Calculated properties

crystal; space group; system; functional; remark; surface energy σ [J/m^2]; experiment
rutile titania; P4₂/mnm, no. 136; (001) surface, 5.9 Å film; PBE+U; doubtful: it includes the strain energy of another functional's geometry; 1.19; TiO2 (rutile, P42/mnm): mean surface energy 2.2 J/m² (surface enthalpy)
Gd1 K1 O1 Se1; R3m, no. 160; (112̄0) surface, 7.7 Å film; SevenNet-l3i5 (machine-learned potential); -; 0.31; -
delafossite CuInO2; R-3m; (11-20) surface, 8.3 Å film; MACE-MPA-0 (machine-learned potential); -; 0.84; -
B20 manganese monosilicide; P2₁3, no. 198; (001) surface, 4.5 Å film; PBE; -; 2.00; -
rhombohedral germanium monotelluride; -; (112̄0) surface, 12.5 Å film; LDA+SOC; doubtful: it includes the strain energy of another functional's geometry; 0.42; -
anatase HfO2; I41/amd; (001) surface, 13.1 Å film; r²SCAN; doubtful: it includes the strain energy of another functional's geometry; 1.46; -
ZrSiTe (zirconium silicon telluride); P4/nmm, no. 129; (100) surface, 9.2 Å film; PBE; doubtful: it includes the strain energy of another functional's geometry; 1.40; -
Sc2TiSiO7; Cm; (010) surface, 13.0 Å film; r²SCAN; -; 1.39; -
ZrN (zirconium mononitride); P6₃/mmc, no. 194; (101̄0) surface, 10.9 Å film; PET-OMat-S (machine-learned potential); -; 1.51; -
ordered PbSe₀.₅Te₀.₅; R3̄m, no. 166; (112̄0) surface, 9.0 Å film; MACE-MPA-0 (machine-learned potential); -; 0.21; -
Ni3In2Bi2; C2/m; (001) surface, 10.2 Å film; PET-OMat-S (machine-learned potential); -; 0.68; -
NaCl-type lanthanum antimonide; -; (001) surface, 16.4 Å film; PBE; -; 0.48; -